With r²SCAN+rVV10, we obtain for adsorbed B$_2$H$_6$ on a dried amorphous SiO$_2$ surface having strained, exposed Si atoms and 1.4 free OH groups per nm² (coverage 0.69 per nm², intact) (remark: this method missed its lab check; one small patch, and a learned potential made the glass; the surface is metastable, as it has a lower form) an adsorption energy (negative if bound) of -0.38 eV. Calculations on HfI4 adsorbed on Si(100)-(2×1), with one H on each dimer atom (coverage 0.85 per nm², intact) with RPBE-D3//r²SCAN+rVV10 (remark: not checked against measurements) yield an adsorption energy (negative if bound) of -0.53 eV. Calculations on CF adsorbed on fluorinated monoclinic HfO2(-111), with 18.3 F per nm² (coverage 0.76 per nm², intact) with rev-vdW-DF2//r²SCAN+rVV10 (remark: not checked against measurements; the surface is metastable, as it has a lower form; at best metastable, as a reacted form is lower in r2SCAN+rVV10; a bond of the surface opens) yield an adsorption energy (negative if bound) of -1.13 eV. With r²SCAN+rVV10, we obtain for SiMe4 adsorbed on fluorinated β-Ga2O3(010), with 2.9 terminal F and 8.7 bridging F per nm² (coverage 0.73 per nm², intact) (remark: not checked against measurements; the surface is metastable, as it has a lower form; a bond of the surface opens) an adsorption energy (negative if bound) of -0.84 eV. With r²SCAN+rVV10, we obtain for acetylacetone (enol) adsorbed on GaN(0001), with NH2 on three in four of the top Ga atoms and NH3 on the rest (coverage 0.95 per nm², intact) (remark: not checked against measurements; the slab has an unscreened polarization field) an adsorption energy (negative if bound) of -0.64 eV. Calculations on SiF$_4$ on the wurtzite ZnO(10$\bar{1}$0) facet, hydroxylated with 3.0 terminal and 3.0 bridging OH per nm² and carrying 3.0 H$_2$O per nm² (coverage 0.75 per nm², intact) with HSE06-D3//r²SCAN+rVV10 (remark: not checked against measurements) yield an adsorption energy (negative if bound) of -0.87 eV. With r²SCAN+rVV10//rev-vdW-DF2, we obtain for CH$_3$C(CH$_3$)O on the Si-terminated (111) surface of C54-phase TiSi$_2$ (remark: the same calculation in rev-vdW-DF2 missed its lab check) an adsorption energy E$_{ads}$ (negative = bound) of -1.24 eV and a formation energy (gas-phase references: CH$_4$, H$_2$O, H$_2$) of 1.99 eV. Calculations on acetic acid adsorbed on amorphous InGaZnO4 with 6.9 OH per nm² (coverage 0.86 per nm², intact) with ωB97M-V//r²SCAN+rVV10 (remark: not checked against measurements; one small patch, and a learned potential made the glass; the surface is metastable, as it has a lower form) yield an adsorption energy (negative if bound) of -1.30 eV. Calculations on O$_2$ on TiN(111) capped by 1 ML O in the N lattice sites of the next layer (coverage 1.08 per nm², intact) with r²SCAN+rVV10 (remark: not checked against measurements; an idealized termination; at best metastable, as a reacted form is lower in r2SCAN+rVV10; a bond of the surface opens) yield an adsorption energy (negative if bound) of -2.19 eV. Calculations on Ti(NMe2)4 adsorbed on bare InP(110) (coverage 0.68 per nm², intact) with RPBE-D3//r²SCAN+rVV10 (remark: the same calculation in r2SCAN+rVV10 missed its lab check) yield an adsorption energy (negative if bound) of -1.14 eV. Calculations on Sn(NMe2)4 adsorbed on bare AlN(10-10) (coverage 0.59 per nm², intact) with HSE06-D3//r²SCAN+rVV10 (remark: not checked against measurements; at best metastable, as a reacted form is lower in r2SCAN+rVV10) yield an adsorption energy (negative if bound) of -5.64 eV. Calculations on atomic Br adsorbed on bare RuAl(110) (coverage 1.00 per nm²) with RPBE (remark: the same calculation in r2SCAN+rVV10 missed its lab check) yield an adsorption energy (negative if bound) of -2.87 eV and an E$_{ads}$ (vs. ½ Br$_2$) of -1.75 eV. Calculations on adsorbed F atom on O-precovered Ru(0001), O precoverage 7.9 × 10¹⁴ cm⁻² (1.02 nm² cell) with optB88-vdW//rev-vdW-DF2 (remark: the same calculation in rev-vdW-DF2 missed its lab check on clean surfaces) yield an adsorption energy E$_{ads}$ (negative = bound) of -3.77 eV and a change in adsorption energy relative to the clean surface (positive = weaker binding) of 0.48 eV. Calculations on HfCp(NMe2)3 adsorbed on Si0.5Ge0.5(100)-(2×1), with one H on each dimer atom (coverage 0.82 per nm², intact) with HSE06-D3//r²SCAN+rVV10 (remark: not checked against measurements; one random arrangement of the alloy) yield an adsorption energy (negative if bound) of -0.82 eV. With RPBE//rev-vdW-DF2, we obtain for Mo(C6H6)(CO)3 adsorbed on Mo(110) precovered with 11.4 O per nm² (1.75 nm² cell) (remark: the same calculation in rev-vdW-DF2 missed its lab check on clean surfaces; the layer rearranges into a higher form than its reference, and a lower one may exist; the layer has a lower arrangement that the search missed) an adsorption energy E$_{ads}$ (negative = bound) of 1.25 eV. With RPBE-D3//r²SCAN+rVV10, we obtain for F$_2$ adsorbed on germanium (100)-(2×1) terminated with one Cl per dimer atom (coverage 0.78 per nm², intact) (remark: not checked against measurements; at best metastable, as a reacted form is lower in r2SCAN+rVV10) an adsorption energy (negative if bound) of -0.06 eV. Calculations on HfF$_4$ on OH-terminated 4H-SiC(0001), all top-layer Si dangling bonds capped by OH (coverage 1.02 per nm², intact) with ωB97M-V//r²SCAN+rVV10 (remark: not checked against measurements; an idealized termination) yield an adsorption energy (negative if bound) of -1.83 eV. Calculations on MoO$_2$Br(ads) on β-Mo$_2$N(001) (Mo/N-term.) with r²SCAN+rVV10//rev-vdW-DF2 (remark: the same calculation in rev-vdW-DF2 missed its lab check) yield an adsorption energy E$_{ads}$ (negative = bound) of -5.84 eV and a formation energy relative to Mo(s), HBr(g), H$_2$O(g) and H$_2$(g) of -3.97 eV. Calculations on C$_2$H$_2$ adsorbed on the I-precovered (3.2 nm⁻²), Al/Ni-terminated NiAl(110) surface (0.94 nm² cell) with rev-vdW-DF2 (remark: this method missed its lab check on clean surfaces) yield an adsorption energy E$_{ads}$ (negative = bound) of -2.26 eV and a change in adsorption energy relative to the clean surface (positive = weaker binding) of -0.11 eV. Calculations on GaCl$_3$ on a fluorinated bixbyite In$_2$O$_3$(111) slab with 10.1 surface F per nm² (coverage 0.56 per nm², intact) with r²SCAN+rVV10 (remark: not checked against measurements; one of several forms of this termination; counts from the monomer, though the vapour can be largely dimers; a bond of the surface opens) yield an adsorption energy (negative if bound) of -2.17 eV. With vdW-DF2, we obtain for atomic S adsorbed on bare Rh(111) (coverage 1.01 per nm²) (remark: the same calculation in r2SCAN+rVV10 missed its lab check) an adsorption energy (negative if bound) of -4.65 eV. With RPBE-D3//r²SCAN+rVV10, we obtain for OsCp2 adsorbed on hydroxylated α-Al2O3(0001), with 15.3 bridging OH per nm² (coverage 0.73 per nm², intact) (remark: not checked against measurements) an adsorption energy (negative if bound) of -0.90 eV. With r²SCAN+rVV10//rev-vdW-DF2, we obtain for NO on the Si-terminated IrSi(011) surface (axes b < a < c) (remark: the same calculation in rev-vdW-DF2 missed its lab check) an adsorption energy E$_{ads}$ (negative = bound) of -1.49 eV and a formation energy (gas-phase references: NH$_3$, H$_2$O, H$_2$) of 2.97 eV. Calculations on XeF$_2$/r-SnO$_2$(110) (clean) (coverage 0.78 per nm², intact) with HSE06-D3//r²SCAN+rVV10 (remark: not checked against measurements; depends on the slab's thickness; at best metastable, as a reacted form is lower in r2SCAN+rVV10) yield an adsorption energy (negative if bound) of -1.20 eV.